Computed values

compound & system & functional & remark & isotropic hyperfine interaction with the indium-115 nucleus [MHz] & smallest-magnitude eigenvalue of the In-115 hyperfine matrix [MHz] & intermediate-magnitude principal value of the ¹¹⁵In hyperfine tensor [MHz] & principal hyperfine parameter Aii of ¹¹⁵In (largest in magnitude) [MHz] \\
\hline
amorphous In-Ga-Zn oxide (In:Ga:Zn = 5:1:6) & In atom (neighbours O at 2.06, 2.12, 2.18 and 2.27 Å; nearest metal Zn at 2.75 Å; 2.03 Å from the defect) with the most spin in its sphere at an O vacancy holding one H (charge 0; as H on metal; the missing O was bonded to 2 In and 2 Zn; nearest metals Zn at 1.9 Å, In at 2.0 Å, In at 2.0 Å, Zn at 2.3 Å and Zn at 3.1 Å) & DFT (r2SCAN) & not checked against measurements; a learned potential made the glass; it may ionize in a larger cell; this method's Ga and In couplings were 30 to 70% too small in two measured radicals; the isotropic part lacks core polarization; this form is never the stable one in HSE06 & 2448 & 2379 & 2384 & 2581 \\